Crystal & Symmetry & System & Functional & Remark & Result \\
\hline
molybdenum & No. 229 & substitutional Ag on the Mo site at the maximum of the generalized stacking fault energy (GSFE) curve for 1/2[11-1] slip on the (112) plane & r²SCAN & not checked against measurements & E_seg at the site nearest the fault plane, negative for binding -0.968 eV \\
molybdenum disilicide & No. 139 & B replacing Si at a stacking fault with (110) fault plane, rigid-body shift (1/4)[1-11] & r²SCAN & not checked against measurements & E_seg at the site nearest the fault plane, negative for binding -0.231 eV \\
silicon carbide & No. 186 & interstitial Cu at the (5,3) triple Shockley stacking fault on the (0001) plane, 4H polytype, Zhdanov notation read towards the Si face, charge state +1 & HSE06 on r²SCAN geometries (VASP) & not checked against measurements; uncertain by about 0.01 eV from the potential step across the fault & ΔE_seg (most stable site in or adjacent to the polar fault vs. the side where the guest is lower in energy, < 0 if bound) 0.049 eV \\
ruthenium & No. 225 & Rh substituting for Ru at an intrinsic stacking fault (ISF) on (111) & PBEsol on rescaled r²SCAN geometries (VASP) & not checked against measurements & E_seg at the site nearest the fault plane, negative for binding 0.201 eV; ΔE_seg (most favorable site near the fault, negative = segregation favored) -0.019 eV \\
Sb_Zr defect 1.1 Å beneath the Si-terminated (021) surface of ZrSi2 & - & axes c < a < b, Sb relaxes off the site & RPBE on rescaled rev-vdW-DF2 geometries & the same calculation in rev-vdW-DF2 missed its lab check on pure metals; reference state: metastable, as a structure with a displaced host atom lies lower & seg. energy (ref. like site at depth 4.6 Å, negative favors this site) -1.98 eV \\
scandium trialuminide & No. 221 & molybdenum on the aluminum sublattice at an SISF on (111), rigid-body shift (1/3)[-1-12] & RPBE on r²SCAN geometries & not checked against measurements & E_seg at the site nearest the fault plane, negative for binding -0.209 eV \\
gallium nitride & No. 186 & single N vacancy at the (11-20) PSF, 1/2[1-101] translation, in the +1 charge state & PBEsol on r²SCAN geometries & not checked against measurements & E_seg at the site nearest the fault plane, negative for binding -0.443 eV \\
titanium disilicide & No. 70 & In replacing Si at a stacking fault with (001) fault plane, 1/4[110] shift, indexed in the cell with c > a > b & RPBE on r²SCAN geometries & not checked against measurements & E_seg at the site nearest the fault plane, negative for binding -0.088 eV \\
carbon & No. 227 & He interstitial at the (111) intrinsic stacking fault, charge state 0 & HSE06 on r²SCAN geometries (VASP) & not checked against measurements & defect–fault interaction energy at the energetically preferred fault site, negative if attractive -1.432 eV \\
Ge in place of one Al atom in the top plane of the Al-terminated θ-CuAl2(001) surface & - & - & rev-vdW-DF2 & this method missed its lab check on pure metals; reference state: not fully relaxed; reference state: run without spin, though it may be magnetic & seg. energy (ref. like site at depth 4.7 Å, negative favors this site) -0.40 eV \\
tungsten & No. 229 & substitutional As on the W site at the maximum of the generalized stacking fault energy (GSFE) curve for 1/2[11-1] slip on the (112) plane & RPBE on r²SCAN geometries & not checked against measurements & E_seg at the site nearest the fault plane, negative for binding -1.478 eV \\
rhodium & No. 225 & zirconium on a rhodium site at a coherent twin boundary (CTB) on (111) & r²SCAN & not checked against measurements & E_seg at the site nearest the fault plane, negative for binding -0.048 eV; ΔE_seg (most favorable site near the fault, negative = segregation favored) -0.146 eV \\
Cu in place of one Co atom 0.9 Å below the Co/Si-terminated CoSi(100) surface & - & - & RPBE on rescaled rev-vdW-DF2 geometries & the same calculation in rev-vdW-DF2 missed its lab check on pure metals & seg. energy (ref. like site at depth 4.3 Å, negative favors this site) -0.36 eV \\
tantalum disilicide & No. 180 & Sn replacing Si at a stacking fault with (0001) fault plane, rigid-body shift (1/6)[2-1-10] & RPBE on r²SCAN geometries & not checked against measurements & E_seg at the site nearest the fault plane, negative for binding -0.140 eV; ΔE_seg (most favorable site near the fault, negative = segregation favored) -0.317 eV \\
platinum & No. 225 & substitutional Rh on the Pt site at the maximum of the generalized stacking fault energy (GSFE) curve for 1/6[11-2] slip on the (111) plane & r²SCAN & not checked against measurements; a lower, probably false magnetic state was set aside & E_seg at the site nearest the fault plane, negative for binding 0.034 eV; ΔE_seg (most favorable site near the fault, negative = segregation favored) -0.018 eV; Δγ per 1% of sites (dilute random solution estimate) -0.6 mJ/m² \\
zinc selenide & No. 216 & Sb substituting for Se at an intrinsic stacking fault (ISF) on (111), charge state -1 & HSE06 on r²SCAN geometries & not checked against measurements & dopant segregation energy at the site closest to the fault plane, taken from the side of the polar fault with the lower dopant energy, negative values meaning segregation is favored 0.012 eV; dopant segregation energy at the most favorable site near the fault, taken from the side of the polar fault with the lower dopant energy, negative values meaning segregation is favored 0.002 eV \\